Computed values

When CaAg2SiS3Se (P1) is calculated with r2SCAN meta-GGA, the enthalpy of formation is -0.9 eV/atom.
We ran DFT (PBEsol) on Tl2SbBi (I-42d) and found that its enthalpy of formation is 0.2 eV/atom.
When Al2Si2O7 (C2/m) is calculated with DFT-LDA (remark: doubtful: it includes the strain energy of another functional's geometry), the enthalpy of formation is -3.3 eV/atom. Measurements on Al2Si2O7 (metakaolinite) find a formation enthalpy of -3341 kJ/mol (298 K).
We ran SCAN on LaHfBiO6 (P312) and found that its enthalpy of formation is -2.7 eV/atom.
We ran r2SCAN meta-GGA on CdGe2O5 (C2/c) and found that its enthalpy of formation is -1.7 eV/atom.
When IrPTe (P213) is calculated with DFT-LDA, the enthalpy of formation is -0.6 eV/atom.
We ran MACE-MPA-0 (machine-learned potential) on Mg2Cu2AsP (Imma) and found that its enthalpy of formation is -0.4 eV/atom.
When Ti2WRh3 (P4/mmm) is calculated with HSE06 hybrid DFT, the enthalpy of formation is -0.6 eV/atom.